V₁₆Zn₃Sn₅ in P4/mmm, double counting: fixed, bands: pbesol, kelvin: 600
functional: PBEsol+DMFT at 600 K with a fixed double counting
magnetic-ion contribution to the states at the poorer edge of the DMFT gap (0 if there is no gap or a wide band sets it): 0.00 %

PdRu₂O₄ in Pmn2₁
functional: r²SCAN
maximum local moment m_max: 1.03 μ_B
μ0M: 0.00 T
absolute spin polarisation at the Fermi level: 0.00 %
FM stabilisation energy against the most favourable competing order: -42 meV per magnetic atom

SrYSnSb3 in P-3m1
functional: r²SCAN
density ρ: 5.65 g/cm³
formation energy with respect to competing phases: 30 meV atom⁻¹
E_coh per atom: 3.65 eV per atom
DOS at EF: 0.22 per eV per atom

MgFe2ZnGe2 in P4/nmm
functional: r²SCAN
ΔHf: -0.08 eV per atom

Sc₂Ag₃Ge₃ in Pm
functional: r²SCAN
magnetization M: 0.00 μ_B/atom

FeCoCu₂Be₃ in I4mm
functional: r²SCAN
modulus of elasticity in shear: 102 GPa
Young's modulus of elasticity: 254 GPa

SrCaAlAsO₆ in Cm
functional: HSE06
computed bandgap energy: 3.82 eV

ordered CuI₀.₇₅Br₀.₂₅ in I-42m
functional: r²SCAN
density ρ: 5.69 g/cm³
formation energy with respect to competing phases: 32 meV atom⁻¹
E_coh per atom: 2.81 eV per atom